Task: estimate the r2SCAN+rVV10 result for a (1 1 0)-oriented InTeS surface [P2₁/c] (Te termination above 2 S, from the bulk band edges).
Answer: electron affinity 5.0 eV

Task: estimate the HSE06 result for a (1 0 0)-oriented WV₂O₆ surface [P4₂/mnm] (3 O termination above V₂W, from the bulk band edges).
Answer: electron affinity 5.1 eV